Computed values

vdW-DF2 run on intermetallic LaIrAl₂ (#160), Co on the Ir site, 1 out of 16 finished: D(E) averaged from about 0.4 eV below to about 0.4 eV above EF = 0.681 states/eV per atom
r2SCAN+D3(BJ) run on TiNbS₄ (titanium niobium sulfide) (#10) finished: D(E) averaged from about 0.4 eV below to about 0.4 eV above EF = 0.441 states/eV per atom, enthalpy of mixing ΔH_mix from the P-3m1 end members TiS₂ and NbS₂ = 3.232 meV per atom
PBEsol run on IrNi14Ga (Amm2), neutral Ir-on-Ni antisite (site 6 of 7), 48-atom cell finished: D(E) averaged from about 0.4 eV below to about 0.4 eV above EF = 1.492 states/eV per atom, spin polarization near EF = -44.93 %, net spin magnetization integrated over the cell = 22.23 Bohr magnetons, largest local magnetic moment (spin contribution) = 0.693 Bohr magnetons
HSE06 run on SnGe4Si9 (R3m), neutral Ge vacancy (next to 1 Si and 3 Sn), 42-atom cell finished: D(E) averaged from about 0.4 eV below to about 0.4 eV above EF = 0.106 states/eV per atom